Simulation summary

crystal & case & theory & remark & result \\
\hline
Ti(C$_6$H$_6$)$_2$(ads) on TiSi$_2$(111) (C54 phase, Si termination) with a precoverage of 17.6 Si/nm² & 1.82 nm² cell & RPBE//rev-vdW-DF2 & the same calculation in rev-vdW-DF2 missed its lab check on clean surfaces; the layer is metastable & binding energy to the surface (negative if bound) 0.13 eV; shift in adsorption energy vs. the clean surface (positive if weaker) -0.11 eV \\
zinc-blende AlP & point defect Ta$_{\mathrm{Al}}$, neutral, 2 unpaired electrons, 1e20 defects/cm³ & PBEsol (partly with r²SCAN force constants) + T-matrix and Boltzmann transport & the same calculation in r2SCAN missed its lab check; leaves out scattering by the defect's spin or reorientation & phonon heat conductivity at a temperature of 200 K 42.9 W/(m K); phonon heat conductivity at a temperature of 400 K 25.8 W/(m K); phonon heat conductivity at a temperature of 600 K 18.5 W/(m K) \\
MoOCl4 adsorbed on Mo(321) & - & r²SCAN+rVV10//rev-vdW-DF2 & the same calculation in rev-vdW-DF2 missed its lab check on binding energies & harmonic Gibbs free energy of adsorption at 10 Pa and 200 °C -6.21 eV; harmonic Gibbs free energy of adsorption at 10 Pa and 300 °C -5.93 eV; harmonic Gibbs free energy of adsorption at 10 Pa and 400 °C -5.65 eV \\
bilayer of WSSe (S-W-Se from the bottom) on MoSSe (S-Mo-Se from the bottom) midway between AbA BcB and AbA CaC stacking & sites lettered from the bottom, anions in capitals, strained to a common lattice & DFT (LDA) & not checked against measurements & energy relative to AbA BcB stacking 22.74 meV per unit cell; interlayer separation measured between the facing planes of atoms 3.137 Å; electrostatic potential step Δφ across the slab (vacuum above minus below) 1354.8 mV \\